{"formula": "SiO₂(0001) (α-quartz, bare, siloxane termination)", "case": "reaction ZrCp(NMe2)3 → Zr(C5H5)(NMe2)2* + NMe2* (dissociative adsorption), in-plane supercell area of 1.44 nm²", "xc": "HSE06-D3(BJ)//r2SCAN+rVV10", "remark": "not checked against measurements", "E(pre-reaction complex) − E(surface) − E(gas-phase reactant) [eV]": -0.84}
{"formula": "H/Si(100)-(2×1) with H-Si-Si-H dimers", "case": "etch step (*Si)2(*SiH)Si• + CCl4(g) → (*Si)2(*SiH)SiCl + CCl3(g) (the dangling bond taking Cl from CCl4), simulation cell of 1.18 nm²", "xc": "r2SCAN+rVV10", "remark": "not checked against measurements", "E_ads = E(surface + reactant) − E(surface) − E(reactant) [eV]": -0.36, "net energy change from isolated reactants to isolated products [eV]": -1.45, "adsorbed product complex energy with respect to the isolated reactants [eV]": -1.67, "energy required to desorb the volatile reaction product [eV]": 0.21}